First-principles data

Crystal	Space group	Method	Remark	Result
KLaCrO3	Imm2	MACE-MPA-0 (machine-learned potential)	not the ground state	average volume per atom 15.7 Å^3/atom
rhombohedral BaGa2ZrO6	R32	DFT-PBEsol	-	harmonic average of the effective mass of holes over crystal directions 1.301 m_0